First-principles data

compound	symmetry	method	result
Tl$_3$OBr	No. 221	r2SCAN+rVV10	formation energy from the elements -0.51 eV per atom
ordered CsIn$_{0.5}$Al$_{0.5}$H$_3$	No. 225	r²SCAN	formation energy from the elements -0.17 eV per atom
CsBaYCl$_6$	No. 174	r2SCANh	theoretical VBM–CBM gap 5.37 eV
lutetium cobaltite perovskite	No. 62	r²SCAN	shear modulus G 114 GPa; E 294 GPa